Task: estimate the PBE result for C2Hf2NZr (P3m1, trigonal).
Answer: lattice constant a 3.278 Å, lattice constant c 8.025 Å, density 10.81 g/cm³, mean distance to the nearest neighbour 2.296 Å, shortest distance from C to its first shell of neighbours 2.273 Å and longest distance from C to its first shell of neighbours 2.339 Å